Computed values

| Crystal | Symmetry | Functional | Result |
|---|---|---|---|
| K2Cd2Te2Se | C2/m | r2SCAN+rVV10 | formation energy from the elements -0.93 eV per atom |
| RbCuPdF5 | Imma, #74 | r²SCAN | energy above the ground-state hull 16 meV/atom; crystal binding energy relative to isolated atoms 3.65 eV per atom; ρ_calc 4.69 g/cm3 |